Simulation summary

## monoclinic HfO2 (P21/c), Sc on Hf's site next to Zr on Hf's site, charge 0, spin 1/2, about C1 symmetry, nucleus: Hf with 7 O at 2.04 to 2.23 Å, 2.23 Å from the atom with the most spin
r2SCAN on HSE06 geometries results
remark: the isotropic part lacks core polarization
¹⁷⁷Hf Fermi contact hyperfine interaction: -13.7 MHz
dipolar ¹⁷⁷Hf hyperfine coupling constant T (A∥ = a_iso + 2T): -0.58 MHz